Computed values

a-SiO₂ with 4.1 Si-CH₃ groups/nm², etch step (*O)3Si(CH3) + HF(g) + NH3(g) → (*O)2SiF(CH3) + *OH + NH3(g) (HF breaking the Si-O back bond, with NH3 as the proton's relay), at the Si that starts bonded to O at 1.62, O at 1.64, O at 1.67 and C at 1.85 Å, whose 1.62 Å bond breaks, 1.45 nm² cell by HSE06-D3(BJ)//r²SCAN+rVV10 with a CCSD(T) cluster correction (remark: r2SCAN+rVV10 missed its lab check on barriers; a better way to the gas may need less; may include the release of crowding strain; one patch of a glass that a learned potential made; one site of one small amorphous model) => overall Ea (max. rise from any state to a later one, incl. desorption) 0.89 eV
oxygen diffusion from below toward the Rh(110) surface, 1.6 O atoms/nm², from its most stable site 2.15 to 4.3 Å deep to that up to 2.15 Å deep by r²SCAN+rVV10 on rescaled rev-vdW-DF2 geometries => overall energy barrier without zero-point correction 1.11 eV